DFT results

Zr2TeSe (Pmc21); optB86b-vdW; density of states within about 0.4 eV of the Fermi energy 0.444 states/eV per atom
MgPb2S2Se (11-20) (P3m1), 8.1-Å-thick slab; HSE03; ionization potential (IP) 5.3 eV
Ru2CoNi3Al6 (P3m1), neutral missing nickel atom (VNi) (site 1 of 3), 36-atom simulation cell; HISS; density of states within about 0.4 eV of the Fermi energy 0.285 states/eV per atom
Hg4SSeTe2 (I-42m), neutral mercury-on-sulfur antisite defect (HgS), 32-atom supercell, elemental reference states; GGA-PBEsol; defect formation enthalpy ΔHf 1.6 eV